non-crystalline In–Ga–Zn oxide with [In]:[Ga]:[Zn] = 2:1:2, O atom (bonded to 3 In and 1 Ga; 3.60 Å from the defect) at interstitial H (charge -1; as a hydroxyl; nearest metals Zn at 2.6 Å, In at 2.6 Å, In at 2.9 Å, In at 2.9 Å and In at 3.0 Å) by r2SCAN (remark: such values missed their lab check; a learned potential made the glass; it may ionize in a larger cell; metals trap two of the electrons, and in HSE06 such forms are almost never as stable as charge +1) -> quadrupole coupling C_Q of ¹⁷O 1.97 MHz, field-gradient asymmetry η 0.57
non-crystalline In–Ga–Zn oxide with [In]:[Ga]:[Zn] = 1:3:2, O atom (bonded to 2 Ga and 1 Zn; 3.60 Å from the defect) at an O vacancy (charge 0; the missing O was bonded to 1 Ga and 3 Zn; nearest metals Zn at 1.2 Å, Ga at 1.4 Å, Zn at 3.0 Å, Zn at 3.2 Å and Ga at 3.2 Å) by LAK on r2SCAN geometries (remark: such values missed their lab check; a learned potential made the glass; includes a lasting rearrangement of the glass) -> quadrupole coupling C_Q of ¹⁷O -3.93 MHz
amorphous Ga2O3, O atom (bonded to 3 Ga; 2.85 Å from the defect) at interstitial H (charge -1; as a hydroxyl; nearest metals Ga at 2.4 Å, Ga at 2.6 Å, Ga at 2.8 Å, Ga at 2.8 Å and Ga at 2.9 Å) by r2SCAN (remark: such values missed their lab check; a learned potential made the glass; metals trap two of the electrons) -> quadrupole coupling C_Q of ¹⁷O 5.51 MHz, field-gradient asymmetry η 0.32
amorphous gallium-zinc oxide (5:1 Ga:Zn), O atom (bonded to 1 Ga and 2 Zn; to 1 Ga and 3 Zn without the defect; 3.21 Å from the defect) at an O vacancy (charge +2; the missing O was bonded to 3 Ga; nearest metals Ga at 2.2 Å, Ga at 2.3 Å, Ga at 2.4 Å, Ga at 2.9 Å and Ga at 3.3 Å) by LAK on r2SCAN geometries (remark: such values missed their lab check; a learned potential made the glass) -> quadrupole coupling C_Q of ¹⁷O -3.79 MHz
non-crystalline In–Ga–Zn oxide with [In]:[Ga]:[Zn] = 3:1:1, O atom (bonded to 2 In and 1 Zn at 1.89 to 2.12 Å), defect-free, melt-quenched sample 5 by HSE06 on r2SCAN geometries (remark: such values missed their lab check; a learned potential made the glass; the sign means little, as η is near 1) -> quadrupole coupling C_Q of ¹⁷O -5.50 MHz
non-crystalline In–Ga–Zn oxide with [In]:[Ga]:[Zn] = 1:3:6, O atom (bonded to 1 In, 1 Ga and 2 Zn; 3.36 Å from the defect) at interstitial H (charge -1; as a hydroxyl; nearest metals Zn at 2.3 Å, Zn at 2.4 Å, Ga at 2.6 Å, Zn at 2.6 Å and In at 3.0 Å) by LAK on r2SCAN geometries (remark: such values missed their lab check; a learned potential made the glass; metals trap two of the electrons, and in HSE06 such forms are almost never as stable as charge +1; includes a lasting rearrangement of the glass) -> quadrupole coupling C_Q of ¹⁷O 2.19 MHz
non-crystalline In–Ga–Zn oxide with [In]:[Ga]:[Zn] = 5:1:3, O atom (bonded to 1 In, 1 Ga and 1 Zn; 2.80 Å from the defect) at interstitial H (charge -1; as H on metal; nearest metals In at 1.8 Å, In at 1.9 Å, Zn at 2.8 Å, Ga at 2.9 Å and Zn at 3.2 Å) by LAK on r2SCAN geometries (remark: such values missed their lab check; a learned potential made the glass; usually not the lowest form at this charge) -> quadrupole coupling C_Q of ¹⁷O 3.80 MHz
amorphous indium-zinc oxide (2:1 In:Zn), O atom (bonded to 2 In and 2 Zn; 3.74 Å from the defect) at an O vacancy holding one H (charge -1; as H on metal; the missing O was bonded to 3 In; nearest metals In at 1.7 Å, In at 2.3 Å, In at 2.5 Å, In at 3.0 Å and In at 3.0 Å) by LAK on r2SCAN geometries (remark: such values missed their lab check; a learned potential made the glass; the structure isn't a minimum in HSE06; it may ionize in a larger cell; metals trap two of the electrons, and in HSE06 such forms are almost never as stable as charge +1) -> quadrupole coupling C_Q of ¹⁷O 3.49 MHz
amorphous indium-gallium oxide (3:1 In:Ga), O atom (bonded to 3 Ga at 1.85 to 2.06 Å), defect-free, melt-quenched sample 8 by HSE06 on r2SCAN geometries (remark: such values missed their lab check; a learned potential made the glass) -> quadrupole coupling C_Q of ¹⁷O 5.24 MHz
amorphous indium-gallium oxide (2:1 In:Ga), O atom (bonded to 2 In and 1 Ga; 2.98 Å from the defect) at interstitial H (charge +1; as a hydroxyl; nearest metals In at 2.6 Å, In at 2.6 Å, In at 2.8 Å, Ga at 2.8 Å and Ga at 3.0 Å) by HSE06 on r2SCAN geometries (remark: such values missed their lab check; a learned potential made the glass) -> quadrupole coupling C_Q of ¹⁷O 4.56 MHz
amorphous gallium-zinc oxide (1:1 Ga:Zn), O atom (bonded to 2 Ga and 1 Zn; 3.10 Å from the defect) at an O vacancy (charge 0; the missing O was bonded to 2 Ga and 1 Zn; nearest metals Ga at 1.7 Å, Zn at 1.9 Å, Ga at 2.9 Å, Ga at 3.0 Å and Ga at 3.6 Å) by LAK on r2SCAN geometries (remark: such values missed their lab check; a learned potential made the glass; includes a lasting rearrangement of the glass) -> quadrupole coupling C_Q of ¹⁷O 5.27 MHz
non-crystalline In–Ga–Zn oxide with [In]:[Ga]:[Zn] = 10:1:1, O atom (bonded to 3 In; to 3 In and 1 Zn without the defect; 2.74 Å from the defect) at an O vacancy holding one H (charge -1; as H on metal; the missing O was bonded to 3 In; nearest metals In at 1.8 Å, In at 2.2 Å, In at 2.2 Å, In at 2.9 Å and In at 3.6 Å) by LAK on r2SCAN geometries (remark: such values missed their lab check; a learned potential made the glass; it may ionize in a larger cell; metals trap two of the electrons, and in HSE06 such forms are almost never as stable as charge +1) -> quadrupole coupling C_Q of ¹⁷O 2.84 MHz
non-crystalline In–Ga–Zn oxide with [In]:[Ga]:[Zn] = 3:2:1, O atom (bonded to 2 In and 1 Ga at 1.85 to 2.28 Å), defect-free, melt-quenched sample 6 by HSE06 on r2SCAN geometries (remark: such values missed their lab check; a learned potential made the glass) -> quadrupole coupling C_Q of ¹⁷O 5.39 MHz
amorphous gallium-zinc oxide (2:1 Ga:Zn), O atom (bonded to 3 Ga; 2.57 Å from the defect) at interstitial H (charge -1; as H on metal; nearest metals Ga at 1.5 Å, Ga at 2.5 Å, Ga at 2.8 Å, Ga at 3.0 Å and Ga at 3.1 Å) by r2SCAN (remark: such values missed their lab check; a learned potential made the glass; usually not the lowest form at this charge) -> quadrupole coupling C_Q of ¹⁷O 5.59 MHz, field-gradient asymmetry η 0.59
non-crystalline In–Ga–Zn oxide with [In]:[Ga]:[Zn] = 2:3:1, O atom (bonded to 1 In and 2 Ga; 2.68 Å from the defect) at an O vacancy (charge +2; the missing O was bonded to 2 In and 1 Ga; nearest metals In at 2.1 Å, In at 2.4 Å, Ga at 2.8 Å, Ga at 3.1 Å and Zn at 3.3 Å) by r2SCAN (remark: such values missed their lab check; a learned potential made the glass; includes a lasting rearrangement of the glass) -> quadrupole coupling C_Q of ¹⁷O 6.54 MHz, field-gradient asymmetry η 0.12
amorphous In-Ga oxide (In:Ga = 1:1), O atom (bonded to 2 In and 2 Ga; 3.67 Å from the defect) at an O vacancy (charge 0; the missing O was bonded to 2 In and 2 Ga; nearest metals Ga at 1.3 Å, In at 1.9 Å, In at 2.2 Å, Ga at 2.6 Å and Ga at 3.6 Å) by r2SCAN (remark: such values missed their lab check; a learned potential made the glass) -> quadrupole coupling C_Q of ¹⁷O -2.38 MHz, field-gradient asymmetry η 0.65
non-crystalline In–Ga–Zn oxide with [In]:[Ga]:[Zn] = 5:1:6, O atom (bonded to 3 In and 1 Zn; 3.99 Å from the defect) at interstitial H (charge -1; as H on metal; nearest metals In at 1.9 Å, In at 2.1 Å, Zn at 2.7 Å, Zn at 2.9 Å and In at 3.1 Å) by r2SCAN (remark: such values missed their lab check; a learned potential made the glass; usually not the lowest form at this charge) -> quadrupole coupling C_Q of ¹⁷O -3.13 MHz, field-gradient asymmetry η 0.22
amorphous Ga-Zn oxide (Ga:Zn = 1:2), O atom (bonded to 2 Ga and 1 Zn at 1.85 to 1.97 Å), defect-free, quenched sample 6 by r2SCAN (remark: such values missed their lab check; a learned potential made the glass) -> quadrupole coupling C_Q of ¹⁷O 4.79 MHz, field-gradient asymmetry η 0.70
amorphous indium-gallium oxide (1:2 In:Ga), O atom (neighbours In at 2.10 Å (which has 5 O), In at 2.15 Å (5 O), In at 2.16 Å (6 O); 2.56 Å from the defect) at interstitial H (charge -1; as H on metal; nearest metals In at 1.8 Å, Ga at 2.3 Å, Ga at 2.5 Å, In at 3.0 Å and In at 3.1 Å) by r2SCAN (remark: such values missed their lab check; a learned potential made the glass; usually not the lowest form at this charge) -> quadrupole coupling C_Q of ¹⁷O 5.31 MHz, field-gradient asymmetry η 0.43
amorphous indium-zinc oxide (5:1 In:Zn), O atom (bonded to 4 In; 3.11 Å from the defect) at interstitial H (charge +1; as a hydroxyl; nearest metals Zn at 2.4 Å, In at 2.6 Å, Zn at 2.7 Å, In at 2.7 Å and In at 2.8 Å) by LAK on r2SCAN geometries (remark: such values missed their lab check; a learned potential made the glass) -> quadrupole coupling C_Q of ¹⁷O 3.35 MHz
amorphous InGaZnO4 (cooled at 3 K/ps), O atom (bonded to 1 In, 2 Ga and 1 Zn; 2.96 Å from the defect) at interstitial H (charge -1; as H on metal; nearest metals Zn at 1.6 Å, Ga at 1.7 Å, Zn at 3.0 Å, Ga at 3.2 Å and In at 3.3 Å) by r2SCAN (remark: such values missed their lab check; a learned potential made the glass; usually not the lowest form at this charge) -> quadrupole coupling C_Q of ¹⁷O 2.67 MHz, field-gradient asymmetry η 0.20
amorphous indium-gallium oxide (1:5 In:Ga), O atom (bonded to 3 Ga; 2.73 Å from the defect) at an O vacancy (charge +2; the missing O was bonded to 3 Ga; nearest metals Ga at 1.8 Å, Ga at 2.3 Å, Ga at 2.4 Å, Ga at 2.5 Å and In at 3.5 Å) by HSE06 on r2SCAN geometries (remark: such values missed their lab check; a learned potential made the glass) -> quadrupole coupling C_Q of ¹⁷O 6.36 MHz
non-crystalline In–Ga–Zn oxide with [In]:[Ga]:[Zn] = 4:1:1, O atom (bonded to 3 In and 1 Ga; 3.32 Å from the defect) at an O vacancy (charge 0; the missing O was bonded to 3 In; nearest metals In at 1.5 Å, In at 2.3 Å, In at 2.8 Å, In at 3.8 Å and In at 3.9 Å) by LAK on r2SCAN geometries (remark: such values missed their lab check; a learned potential made the glass; includes a lasting rearrangement of the glass) -> quadrupole coupling C_Q of ¹⁷O -2.91 MHz
non-crystalline In–Ga–Zn oxide with [In]:[Ga]:[Zn] = 2:1:3, O atom (bonded to 4 Zn; 3.07 Å from the defect) at interstitial H (charge +1; as a hydroxyl; nearest metals Zn at 2.5 Å, Zn at 2.5 Å, Zn at 2.6 Å, In at 2.7 Å and In at 3.2 Å) by LAK on r2SCAN geometries (remark: such values missed their lab check; a learned potential made the glass; includes a lasting rearrangement of the glass) -> quadrupole coupling C_Q of ¹⁷O 2.17 MHz